Compound & Case & Theory & Remark & Result \\
\hline
bond-breaking step RuOF4* → RuF4* + O* on silicon-precovered ruthenium (0001), 11.8 Si nm⁻² & 1.02 nm² cell & r²SCAN+rVV10//rev-vdW-DF2 & the same calculation in rev-vdW-DF2 missed its lab check on clean surfaces' barriers; the layer has a lower arrangement that the search missed; the surface itself rearranges; no saddle was found on the path; further bonds break past the saddle & energy of the proposed path's top relative to the gas-phase reactant -8.27 eV; energy of the proposed path's top less that on the clean surface, both relative to the gas -2.89 eV \\
bond-breaking step RhCl(PF3)2* → Rh(PF3)2* + Cl* on hydrogen-precovered rhodium (211), 11.2 H nm⁻² & 1.78 nm² cell & r²SCAN+rVV10//rev-vdW-DF2 & the same calculation in rev-vdW-DF2 missed its lab check on clean surfaces' barriers; no saddle, as the path falls straight to the products; the slab's lower magnetic state isn't used; a reactant or product has no intact minimum & energy of the proposed path's top relative to the gas-phase reactant -4.22 eV \\